| Formula | Space group | System | Functional | Remark | Result |
|---|---|---|---|---|---|
| cubic TiIrCoRu | F-43m | - | PBEsol+SOC | - | density of states within about 0.2 eV of the Fermi level 1.833 states/eV per atom; largest spin moment on one atom 1.518 μB; largest orbital moment on one atom, in size 0.080 μB |
| hexagonal TaN | P-62m | +3% uniaxial deformation along [1-100] | HSE | doubtful: the average over energy may be far from the value at the Fermi level itself, and can even change the other way | density of states within about 0.2 eV of the Fermi level 0.067 states/eV per atom |
| tetragonal FePd<sub>3</sub>Ni<sub>4</sub> | I4/mmm | - | WC | - | density of states within about 0.2 eV of the Fermi level 0.976 states/eV per atom; spin polarisation near the Fermi level -63.45 %; largest spin moment on one atom 2.959 μB |
| trigonal PdAuSb<sub>2</sub> | P-3m1 | under 4 GPa pressure | HSE | - | density of states within about 0.2 eV of the Fermi level 0.323 states/eV per atom; mean Fermi velocity 9.139 10⁵ m/s |
| orthorhombic CaMn<sub>2</sub>C<sub>2</sub> | Fddd | ferromagnetic configuration | v2-sregTM | - | density of states within about 0.2 eV of the Fermi level 0.445 states/eV per atom; spin polarisation near the Fermi level -47.63 %; largest spin moment on one atom 1.033 μB |
| ScO2 | P42/mnm | - | HSE | - | density of states within about 0.2 eV of the Fermi level 0.827 states/eV per atom; energy relative to the C2/m structure 649.7 meV/atom |
| hexagonal Sc<sub>6</sub>CoSe<sub>2</sub> | P-62m | - | r²SCAN | - | density of states within about 0.2 eV of the Fermi level 1.128 states/eV per atom |
| hexagonal PtAu<sub>5</sub> | P-62m | - | DFT-LDA | - | density of states within about 0.2 eV of the Fermi level 0.339 states/eV per atom |